First-principles data

GaAs(110) surface carrying 2.2 adsorbed oxygen atoms per nm², with no adsorbates beforehand, reaction O(g) → O(surface), 1.35 nm² surface cell
functional: rev-vdW-DF2//r2SCAN+rVV10
remark: r2SCAN+rVV10 missed its lab check on metals; a rebuilt layer, which a real surface needn't reach
cumulative average reaction energy up to this coverage, starting from zero: -5.60 eV

4H-SiC(000-1), with one H on each top C atom, after replacing 9.2 H per nm² by I, reaction H(surface) + HI(g) → I(surface) + H2(g), 0.98 nm² cell
functional: rev-vdW-DF2//r2SCAN+rVV10
remark: r2SCAN+rVV10 missed its lab check on metals; on the hexagonally stacked one of this polytype's two terraces; this coverage is unstable against its neighbours, or a lower structure was missed
cumulative average reaction energy up to this coverage, starting from zero: 1.54 eV
coverage-averaged reaction energy, 6.1 nm⁻² → this coverage: 3.28 eV

initially bare Al(100), after adsorbing 3.1 N per nm², reaction 1/2 N2(g) → N(surface), 1.27 nm² cell
functional: RPBE//r2SCAN+rVV10
remark: r2SCAN+rVV10 missed its lab check; a rebuilt layer, which a real surface needn't reach
cumulative average reaction energy up to this coverage, starting from zero: -1.07 eV
coverage-averaged reaction energy, 0.8 nm⁻² → this coverage: -1.27 eV

initially clean Au(100) after adsorption of 3.0 F atoms per nm², reaction F(g) → F(surface), 1.34 nm² surface cell
functional: RPBE//r2SCAN+rVV10
remark: r2SCAN+rVV10 missed its lab check
cumulative average reaction energy up to this coverage, starting from zero: -2.66 eV

clean CoSi2(111) (Si-Co-Si trilayer at the surface) after uptake of 8.2 I/nm², reaction 1/2 I2(g) → I(surface), 1.10 nm² surface cell
functional: rev-vdW-DF2//r2SCAN+rVV10
remark: not checked against measurements
cumulative average reaction energy up to this coverage, starting from zero: -1.20 eV
coverage-averaged reaction energy, 3.6 nm⁻² → this coverage: -1.00 eV

initially bare Mo(211), after adsorbing 4.1 N per nm², reaction 1/2 N2(g) → N(surface), 0.97 nm² cell
functional: rev-vdW-DF2//r2SCAN+rVV10
remark: r2SCAN+rVV10 missed its lab check; a rebuilt layer, which a real surface needn't reach; r2SCAN+rVV10's magnetism here may be an artefact
cumulative average reaction energy up to this coverage, starting from zero: -1.58 eV
coverage-averaged reaction energy, 2.1 nm⁻² → this coverage: -1.58 eV

hydroxylated monoclinic ZrO2(001), with 7.5 bridging OH per nm², after replacing 0.9 OH per nm² by F, reaction OH(surface) + 1/2 F2(g) → F(surface) + 1/2 O2(g) + 1/2 H2(g), 1.07 nm² cell
functional: r2SCAN+rVV10
remark: not checked against measurements
cumulative average reaction energy up to this coverage, starting from zero: -0.82 eV

initially bare Nb(110), after adsorbing 13.0 F per nm², reaction HF(g) → F(surface) + 1/2 H2(g), 0.92 nm² cell
functional: RPBE//r2SCAN+rVV10
remark: r2SCAN+rVV10 missed its lab check
cumulative average reaction energy up to this coverage, starting from zero: -1.65 eV

initially bare anatase TiO2(001), after replacing 10.9 O per nm² by 2 F each, reaction O(surface) + F2(g) → 2 F(surface) + 1/2 O2(g), 1.28 nm² cell
functional: rev-vdW-DF2//r2SCAN+rVV10
remark: not checked against measurements; a rebuilt layer, which a real surface needn't reach; the starting surface has a lower form
cumulative average reaction energy up to this coverage, starting from zero: -4.31 eV

Si(100) slab with N surface coverage of 3.4 atoms per square nanometre, built from the bare p(2×2) surface with buckled dimers, reaction N(g) → N(surface), 1.18 nm² surface cell
functional: RPBE//r2SCAN+rVV10
remark: r2SCAN+rVV10 missed its lab check on metals; a rebuilt layer, which a real surface needn't reach
cumulative average reaction energy up to this coverage, starting from zero: -5.90 eV

initially clean Ru(10-10) after adsorption of 6.5 I atoms per nm², reaction 1/2 I2(g) → I(surface), 0.92 nm² surface cell
functional: RPBE//r2SCAN+rVV10
remark: r2SCAN+rVV10 missed its lab check; its electronic state is in doubt; r2SCAN+rVV10's magnetism here may be an artefact
cumulative average reaction energy up to this coverage, starting from zero: -1.60 eV
coverage-averaged reaction energy, 4.4 nm⁻² → this coverage: -1.00 eV

initially clean Pd(111) after adsorption of 15.3 F atoms per nm², reaction HF(g) → F(surface) + 1/2 H2(g), 0.79 nm² surface cell
functional: rev-vdW-DF2//r2SCAN+rVV10
remark: r2SCAN+rVV10 missed its lab check; a rebuilt layer, which a real surface needn't reach; its electronic state is in doubt; r2SCAN+rVV10's magnetism here may be an artefact
cumulative average reaction energy up to this coverage, starting from zero: 0.76 eV